{"formula": "MgTiO3", "case": "neutral magnesium antisite on the titanium site in a sheet, 30 atoms per supercell", "xc": "r²SCAN", "remark": "doubtful", "CBM depth below vacuum [eV]": 4.8}
{"formula": "ordered In0.8Al0.2Sb", "sg": "No. 8", "case": "(010) surface plane, d_slab = 6.9 Å", "xc": "r²SCAN", "CBM depth below vacuum [eV]": 4.4}
{"formula": "Li2O", "sg": "Fm-3m", "case": "(110) surface, 8.2 Å film", "xc": "PBE", "CBM depth below vacuum [eV]": 1.5}
{"formula": "SiGe", "sg": "Imm2", "case": "(010) surface, 11.9 Å film, hydrogen-capped", "xc": "PBE", "CBM depth below vacuum [eV]": 3.5}
{"formula": "ordered Mg0.2Zn0.8S", "sg": "No. 82", "case": "(100) surface plane, d_slab = 12.8 Å", "xc": "r2SCAN+rVV10", "CBM depth below vacuum [eV]": 4.2}
{"formula": "BaPbS2", "sg": "No. 166", "case": "(11-20) surface plane, d_slab = 8.7 Å", "xc": "PBE", "CBM depth below vacuum [eV]": 2.0}
{"formula": "ordered In0.5Al0.25Ga0.25P", "sg": "No. 8", "case": "(010) surface plane, d_slab = 10.1 Å", "xc": "PBE0@PBE", "CBM depth below vacuum [eV]": 3.7}
{"formula": "Cd2AsI", "sg": "No. 160", "case": "(11-20) surface plane, d_slab = 4.5 Å", "xc": "MS2", "CBM depth below vacuum [eV]": 3.3}
{"formula": "PtPdTe4", "sg": "No. 14", "case": "(001) surface plane, d_slab = 6.6 Å", "xc": "HSE06", "CBM depth below vacuum [eV]": 4.6}
{"formula": "ordered In0.5Al0.5As0.5Sb0.5", "sg": "No. 160", "case": "(11-20) surface plane, d_slab = 8.7 Å", "xc": "PBEsol", "CBM depth below vacuum [eV]": 4.1}
{"formula": "BaMg2N2", "case": "film with its surfaces parallel to the (110) planes, film thickness ~11 Å, plane indexed on the ordered lattice, Ca replacing the outermost Ba atoms", "xc": "HSE06", "CBM depth below vacuum [eV]": 3.2}
{"formula": "ordered Ga0.5Al0.5P", "sg": "No. 115", "case": "(100) surface plane, d_slab = 5.8 Å", "xc": "LDA", "CBM depth below vacuum [eV]": 5.4}
{"formula": "Hg2SSe", "sg": "P63mc", "case": "(10-10) surface, 7.5 Å film", "xc": "LDA", "CBM depth below vacuum [eV]": 5.2}
{"formula": "ordered InSe0.5S0.5", "sg": "No. 186", "case": "two-dimensional crystal, 2 layers thick", "xc": "r2SCAN+D3(BJ)", "remark": "doubtful", "CBM depth below vacuum [eV]": 4.7}
{"formula": "ordered Sn0.25Si0.25Ge0.5", "sg": "No. 156", "case": "(11-20) surface plane, 8.2 Å thick hydrogen-passivated film", "xc": "LDA", "CBM depth below vacuum [eV]": 3.7}
{"formula": "ordered PbTe0.25S0.25Se0.5", "sg": "No. 99", "case": "(110) surface plane, d_slab = 12.3 Å", "xc": "r²SCAN", "CBM depth below vacuum [eV]": 3.5}
{"formula": "Ga5P4As", "sg": "Imm2", "case": "(100) surface, 5.9 Å film", "xc": "PBE", "CBM depth below vacuum [eV]": 4.8}
{"formula": "InGaMgO4", "sg": "R3m", "case": "(11-20) surface, 6.7 Å film", "xc": "PBEsol", "CBM depth below vacuum [eV]": 4.3}
{"formula": "Bi2Sb2Se3Te3", "sg": "Cm", "case": "(010) surface, 8.4 Å film", "xc": "WC", "CBM depth below vacuum [eV]": 4.1}
{"formula": "Ga2O3", "sg": "R-3", "case": "(11-20) surface, 5.1 Å film", "xc": "PBE+D3", "CBM depth below vacuum [eV]": 5.1, "experiment": "Ga2O3 (β): electron affinity = 4 eV (bulk)"}
{"formula": "GeBiSbTe4", "sg": "No. 160", "case": "two-dimensional crystal, 2 layers thick", "xc": "vdW-DF-C09", "remark": "doubtful", "CBM depth below vacuum [eV]": 4.2}
{"formula": "ordered Hg0.5Zn0.5Se0.5Te0.5", "sg": "No. 160", "case": "(11-20) surface plane, d_slab = 4.3 Å", "xc": "r²SCAN", "CBM depth below vacuum [eV]": 3.7}
{"formula": "CsO3Cl", "sg": "Pmn21", "case": "(100) surface, 9.8 Å film", "xc": "PW91", "CBM depth below vacuum [eV]": 0.8}
{"formula": "SnGeO4", "sg": "I41md", "case": "(110) surface, 4.6 Å film", "xc": "PBEsol", "CBM depth below vacuum [eV]": 6.1}